Calculated properties

* SnHg$_{4}$Se$_{5}$ [I-4]: r2SCAN meta-GGA calculated smallest direct gap 0.963 eV